SrAuInGa$_{2}$ (space group Imm2) by r²SCAN → bulk modulus 64 GPa
WMo$_{3}$Te$_{2}$Se$_{6}$ (space group P$\bar{6}$m2) by r2SCAN+rVV10 → bulk modulus 48 GPa